{"compound": "amorphous phase of InGaZnO4 (270 K/ps quench)", "system": "O atom (bonded to 1 In, 2 Ga and 1 Zn; 2.71 Å from the defect) at an O vacancy holding one H (charge +1; as H on metal; the missing O was bonded to 2 In, 1 Ga and 1 Zn; nearest metals In at 2.0 Å, Zn at 2.2 Å, In at 2.8 Å, Ga at 3.3 Å and Ga at 3.5 Å)", "method": "LAK on r2SCAN geometries", "remark": "such values missed their lab check; a learned potential made the glass; includes a lasting rearrangement of the glass", "¹⁷O quadrupolar coupling constant C_Q [MHz]": 1.29}